Calculated properties

## slab model of the orthorhombic Pca21 HfO$_2$ (010) surface (free-standing, 6 cation layers), polarization along c, NH$_3$ adsorbed on both sides, 1 per side per 26 Å² surface cell
HSE06 on r²SCAN+rVV10 geometries results
remark: this method missed its lab check; sensitive to the arrangement of H; the k-mesh can miss a band edge
depth of the bulk valence band maximum below the average of the two surface vacuum levels: 6.51 eV

## a free-standing (-111) film of 5 cation layers cut from monoclinic (P21/c) Hf0.5Zr0.5O2, Hf and Zr in alternate planes, with 1 HCl taken up on each face per 44 Å² cell
one-shot HSE06 on r²SCAN+rVV10 orbitals and geometries results
remark: this method missed its lab check; sensitive to the arrangement of H; the k-mesh can miss a band edge
depth of the bulk valence band maximum below the average of the two surface vacuum levels: 8.10 eV

## a free-standing (011) film of 8 cation layers cut from polar orthorhombic (Pca21) ZrO2, polar axis c, with 3 NH3 taken up on each face per 38 Å² cell
r²SCAN+rVV10 results
remark: the same calculation in HSE06 missed its lab check; it may have no barrier to the lower form; some molecules are loosely bound and turn easily; sensitive to the arrangement of H; only metastable; the k-mesh can miss a band edge
ionization energy (IE) from the bulk VBM at the face with positive polarization charge: 4.88 eV
ionization energy (IE) from the bulk VBM at the face with negative polarization charge: 5.71 eV